1. SrMoF6 (Fm-3m): r2SCAN total magnetic moment per atom 0.0 μB/atom
2. monoclinic VCo2O4 (#8): r2SCAN+U largest atom-resolved magnetic moment 2.53 μ_B, saturation magnetisation μ_0M_s 0.63 T, energy change from FM to the most stable non-FM ordering -22 meV per magnetic atom; vs lab value: VCo2O4 (spinel, Fd-3m): saturation moment per atom 0.03 μB (4 K)
3. SrRu2Si2 (I4/mmm): r2SCAN rigidity modulus 67.6 GPa, elastic modulus (E) 158 GPa
4. hexagonal Ga3Eu2Si (#191): r2SCAN total magnetic moment per atom 2.4 μB/atom
5. Tl2Au2SnS4 (P2/c): r2SCAN+rVV10 formation energy from the elements -0.3 eV atom⁻¹
6. monoclinic Lu4B3C4 (#12): r2SCAN total magnetic moment per atom 0.0 μB/atom
7. rhombohedral Ni2PrBaO6 (#148): r2SCAN formation energy from the elements -2.2 eV atom⁻¹
8. RbNaPb2S3 (Cc): r2SCAN+rVV10 total magnetic moment per atom 0.0 μB/atom